Computed values

| Crystal | Case | Method | Remark | Excess energy per surface area (mean of both faces, relative to the crystal and free HF and H2O at 0 K) [J/m²] | Energy relative to the bulk monoclinic (P21/c) phase and free HF and H2O at 0 K [meV per cation] |
|---|---|---|---|---|---|
| Pca2_1 Hf0.5Zr0.5O2 (001) slab in vacuum (6 cation layers) | polar axis: c, cation order: alternating Hf/Zr planes, cell: 1×2 (53 Å²), positive face: 1 F⁻ added per cell, negative face: 1 O replaced with F per cell | LDA on r2SCAN+rVV10 geometries | not checked against measurements; includes the effect of the field from its faces' net charge | 1.622 | 490.2 |